First-principles data

* Sr3Tm2Si5 (space group P2_1/m): r2SCAN energy of formation -0.63 eV/atom
* BaAc3Mn4O12 (space group I4/mmm): r2SCAN energy of formation -2.95 eV/atom
* Co4CuC4 (space group P-3m1): r2SCAN energy of formation 0.20 eV/atom
* HfTiMn4 (space group Cmc2_1): r2SCAN energy of formation -0.14 eV/atom